Computed values

- TiPdAg in P4/nmm: r2SCAN meta-GGA unscreened plasma energy of free electrons 3.78 eV, least unscreened plasma energy over polarisations 2.85 eV, lowest plasmon 9.28 eV, plasmonic quality −ε1/ε2 at 633 nm 0.24, sunlight absorbed by an opaque piece 37 %, daylight through a 10 nm film 18 %
- NbCuGa in P21/m: r2SCAN meta-GGA unscreened plasma energy of free electrons 3.95 eV, least unscreened plasma energy over polarisations 3.45 eV, lowest plasmon 18.01 eV, sunlight absorbed by an opaque piece 44 %, daylight through a 10 nm film 21 %, width of hyperbolic range 0.00 eV
- PdNi2 in Fd-3m: r2SCAN meta-GGA unscreened plasma energy of free electrons 4.85 eV, lowest plasmon 8.23 eV, plasmonic quality −ε1/ε2 at 633 nm 0.25, sunlight absorbed by an opaque piece 31 %, daylight through a 10 nm film 18 %, mean interband ε2 from 800 to 2500 nm 46
- Ta4ZnSi in P4/mcc: r2SCAN meta-GGA unscreened plasma energy of free electrons 3.59 eV, least unscreened plasma energy over polarisations 3.13 eV, lowest plasmon 20.25 eV, sunlight absorbed by an opaque piece 44 %, daylight through a 10 nm film 19 %, width of hyperbolic range 0.00 eV
- ZnRuMnV in F-43m: r2SCAN meta-GGA unscreened plasma energy of free electrons 3.76 eV, lowest plasmon 15.51 eV, sunlight absorbed by an opaque piece 43 %, daylight through a 10 nm film 20 %, mean interband ε2 from 800 to 2500 nm 37
- Cd4Ag2Na in I4/mmm: r2SCAN meta-GGA unscreened plasma energy of free electrons 6.35 eV, least unscreened plasma energy over polarisations 5.71 eV, lowest plasmon 7.73 eV, plasmonic quality −ε1/ε2 at 633 nm 1.6, sunlight absorbed by an opaque piece 20 %, daylight through a 10 nm film 28 %
- IrSc6Ge2 in P-62m: r2SCAN meta-GGA unscreened plasma energy of free electrons 1.87 eV, least unscreened plasma energy over polarisations 1.45 eV, lowest plasmon 8.52 eV, sunlight absorbed by an opaque piece 49 %, daylight through a 10 nm film 34 %, width of hyperbolic range 0.00 eV
- Hf2SeS2 in Immm: r2SCAN meta-GGA unscreened plasma energy of free electrons 4.84 eV, least unscreened plasma energy over polarisations 2.78 eV, lowest plasmon 2.21 eV, width of clear window above plasmon 0.16 eV, sunlight absorbed by an opaque piece 49 %, daylight through a 10 nm film 59 %
- Ca3YIn2 in Pmc21: r2SCAN meta-GGA unscreened plasma energy of free electrons 1.81 eV, least unscreened plasma energy over polarisations 1.37 eV, lowest plasmon 11.12 eV, plasmonic quality −ε1/ε2 at 633 nm 0.20, sunlight absorbed by an opaque piece 44 %, daylight through a 10 nm film 32 %
- ZnTe5 in Cmmm: r2SCAN+rVV10 unscreened plasma energy of free electrons 5.06 eV, least unscreened plasma energy over polarisations 3.09 eV, lowest plasmon 16.68 eV, plasmonic quality −ε1/ε2 at 633 nm 1.3, sunlight absorbed by an opaque piece 26 %, daylight through a 10 nm film 27 %
- Hf4InC2Bi in P-6m2: r2SCAN meta-GGA unscreened plasma energy of free electrons 4.44 eV, least unscreened plasma energy over polarisations 1.96 eV, lowest plasmon 16.58 eV, plasmonic quality −ε1/ε2 at 633 nm 0.06, sunlight absorbed by an opaque piece 43 %, daylight through a 10 nm film 28 %
- TaZn in Cmme: r2SCAN meta-GGA unscreened plasma energy of free electrons 5.39 eV, least unscreened plasma energy over polarisations 3.88 eV, lowest plasmon 19.00 eV, plasmonic quality −ε1/ε2 at 633 nm 0.01, sunlight absorbed by an opaque piece 39 %, daylight through a 10 nm film 22 %
- Ga4Pt2Y3 in C2/m: r2SCAN meta-GGA unscreened plasma energy of free electrons 3.03 eV, least unscreened plasma energy over polarisations 2.26 eV, lowest plasmon 14.04 eV, plasmonic quality −ε1/ε2 at 633 nm 0.20, sunlight absorbed by an opaque piece 42 %, daylight through a 10 nm film 28 %
- LaScAl6 in P-6m2: r2SCAN meta-GGA unscreened plasma energy of free electrons 3.83 eV, least unscreened plasma energy over polarisations 3.15 eV, lowest plasmon 14.04 eV, sunlight absorbed by an opaque piece 37 %, daylight through a 10 nm film 13 %, width of hyperbolic range 0.00 eV
- Pt2Rh4Y2B in I4/mmm: r2SCAN meta-GGA unscreened plasma energy of free electrons 4.71 eV, least unscreened plasma energy over polarisations 4.58 eV, lowest plasmon 11.89 eV, sunlight absorbed by an opaque piece 43 %, daylight through a 10 nm film 17 %, width of hyperbolic range 0.00 eV
- LaYNi2P2 in P-3m1: r2SCAN meta-GGA unscreened plasma energy of free electrons 3.32 eV, least unscreened plasma energy over polarisations 1.88 eV, lowest plasmon 15.01 eV, sunlight absorbed by an opaque piece 54 %, daylight through a 10 nm film 38 %, width of hyperbolic range 0.23 eV
- In7Ag in Fm-3m: r2SCAN meta-GGA unscreened plasma energy of free electrons 8.82 eV, lowest plasmon 11.06 eV, plasmonic quality −ε1/ε2 at 633 nm 2.8, sunlight absorbed by an opaque piece 10 %, daylight through a 10 nm film 15 %, mean interband ε2 from 800 to 2500 nm 69
- InZn2Au4Mg in R-3m: r2SCAN meta-GGA unscreened plasma energy of free electrons 8.34 eV, least unscreened plasma energy over polarisations 8.07 eV, plasmonic quality −ε1/ε2 at 633 nm 1.0, sunlight absorbed by an opaque piece 18 %, daylight through a 10 nm film 17 %, width of hyperbolic range 0.00 eV
- MgPd14Zn in P4/mmm: r2SCAN meta-GGA unscreened plasma energy of free electrons 5.04 eV, least unscreened plasma energy over polarisations 4.52 eV, plasmonic quality −ε1/ε2 at 633 nm 0.74, sunlight absorbed by an opaque piece 28 %, daylight through a 10 nm film 24 %, width of hyperbolic range 0.00 eV
- 1H-AlCaSi in P-6m2: r2SCAN meta-GGA unscreened plasma energy of free electrons 4.34 eV, least unscreened plasma energy over polarisations 3.56 eV, lowest plasmon 0.96 eV, interband onset 0.96 eV, width of clear window above plasmon 0.00 eV, sunlight absorbed by an opaque piece 55 %
- Ba2Mg4GaGe3 in P-4m2: r2SCAN meta-GGA unscreened plasma energy of free electrons 3.47 eV, least unscreened plasma energy over polarisations 1.21 eV, lowest plasmon 11.77 eV, sunlight absorbed by an opaque piece 51 %, daylight through a 10 nm film 32 %, width of hyperbolic range 0.00 eV
- Y2Pd2Cu in C2/m: r2SCAN meta-GGA unscreened plasma energy of free electrons 3.61 eV, least unscreened plasma energy over polarisations 3.21 eV, lowest plasmon 10.86 eV, plasmonic quality −ε1/ε2 at 633 nm 0.17, sunlight absorbed by an opaque piece 42 %, daylight through a 10 nm film 32 %
- InRhCa4 in C2/c: r2SCAN meta-GGA unscreened plasma energy of free electrons 2.34 eV, least unscreened plasma energy over polarisations 2.09 eV, lowest plasmon 8.55 eV, plasmonic quality −ε1/ε2 at 633 nm 0.66, sunlight absorbed by an opaque piece 40 %, daylight through a 10 nm film 41 %
- GaNi3Ca2Si4 in P-4m2: r2SCAN meta-GGA unscreened plasma energy of free electrons 5.02 eV, least unscreened plasma energy over polarisations 3.77 eV, lowest plasmon 16.33 eV, plasmonic quality −ε1/ε2 at 633 nm 0.17, sunlight absorbed by an opaque piece 41 %, daylight through a 10 nm film 38 %
- Al2Au4Cu3 in C2/m: r2SCAN meta-GGA unscreened plasma energy of free electrons 7.04 eV, least unscreened plasma energy over polarisations 6.66 eV, plasmonic quality −ε1/ε2 at 633 nm 1.3, sunlight absorbed by an opaque piece 23 %, daylight through a 10 nm film 34 %, width of hyperbolic range 0.00 eV
- ZrHf3BN3 in Pm-3m: r2SCAN meta-GGA unscreened plasma energy of free electrons 5.67 eV, lowest plasmon 14.86 eV, plasmonic quality −ε1/ε2 at 633 nm 0.38, sunlight absorbed by an opaque piece 39 %, daylight through a 10 nm film 45 %, mean interband ε2 from 800 to 2500 nm 24
- SnIn5Sr2 in I4mm: r2SCAN meta-GGA unscreened plasma energy of free electrons 4.03 eV, least unscreened plasma energy over polarisations 3.83 eV, lowest plasmon 11.20 eV, plasmonic quality −ε1/ε2 at 633 nm 0.43, sunlight absorbed by an opaque piece 37 %, daylight through a 10 nm film 23 %
- BaPd12Si6 in R-3m: r2SCAN meta-GGA unscreened plasma energy of free electrons 3.14 eV, least unscreened plasma energy over polarisations 2.92 eV, lowest plasmon 16.10 eV, sunlight absorbed by an opaque piece 45 %, daylight through a 10 nm film 29 %, width of hyperbolic range 0.00 eV
- La2CaO2 in I4/mmm: r2SCAN+rVV10 unscreened plasma energy of free electrons 2.72 eV, least unscreened plasma energy over polarisations 1.60 eV, lowest plasmon 2.25 eV, width of clear window above plasmon 0.00 eV, plasmonic quality −ε1/ε2 at 633 nm 0.35, sunlight absorbed by an opaque piece 58 %
- Bi6SnLa2 in C2/m: r2SCAN+rVV10 unscreened plasma energy of free electrons 3.18 eV, least unscreened plasma energy over polarisations 2.91 eV, lowest plasmon 14.01 eV, plasmonic quality −ε1/ε2 at 633 nm 0.30, sunlight absorbed by an opaque piece 36 %, daylight through a 10 nm film 18 %
- Al8Y3La in R3m: r2SCAN meta-GGA unscreened plasma energy of free electrons 3.12 eV, least unscreened plasma energy over polarisations 2.97 eV, lowest plasmon 14.07 eV, plasmonic quality −ε1/ε2 at 633 nm 0.07, sunlight absorbed by an opaque piece 40 %, daylight through a 10 nm film 16 %
- Sr3Mg2In4 in C2/m: r2SCAN meta-GGA unscreened plasma energy of free electrons 3.07 eV, least unscreened plasma energy over polarisations 2.69 eV, lowest plasmon 10.46 eV, plasmonic quality −ε1/ε2 at 633 nm 0.22, sunlight absorbed by an opaque piece 42 %, daylight through a 10 nm film 28 %